DFT results

We ran HSE06 on a neutral Cu vacancy in BaCu2Si in R-3m (32-atom cell, from the pure elements) (remark: doubtful: it includes the strain energy of another functional's geometry) and found that its defect formation energy is 0.66 eV.

When LaAlGe2 in P-3m1, no. 164 is calculated with r²SCAN, the bulk modulus K is 71 GPa.

When the YPd6Zn5(010) surface in Cmmm, no. 65 (18.5 Å thick film) is calculated with PBEsol, the near-Fermi-level density of states (DOS, window half-width ≈ 0.2 eV) is 0.417 states/eV per atom.

We ran HSE06 on the ordered Cd0.8Zn0.2Te(100) surface in I-4, no. 82 (20.2 Å thick film) and found that its calculated minimum direct energy gap is 1.583 eV. In experiments on Cd0.8Zn0.2Te (alloy, F-43m), the optical gap is 1.57 eV (300 K, transmission cut-on energy, optical transmission).